First-principles data

According to CCSD(T)//ωB97X-D3(BJ), gaseous NBr3 (name: nitrogen tribromide) (remark: not checked against measurements) has an adiabatic ionization energy of 9.15 eV, a vertical electron affinity of 1.59 eV, an EA (adiabatic) of 2.42 eV and a vertical detachment energy of the anion of 3.33 eV.